Calculated properties

amorphous InGaZnO$_{4}$ cooled from the melt at 3 K/ps, H atom (neighbours Zn at 1.81 Å (which has 4 O), Zn at 2.13 Å (4 O); nearest O at 2.35 and 2.39 Å) with the most spin in its sphere at interstitial H (charge 0; as H on metal; nearest metals Zn at 1.8 Å, Zn at 2.1 Å, In at 2.6 Å, Zn at 2.8 Å and In at 3.1 Å) / DFT-r2SCAN (remark: a learned potential made the glass; the structure isn't a minimum in HSE06; this form is never the stable one in HSE06) / s-channel spin population in the atom's projector augmented-wave sphere: 0.273 electrons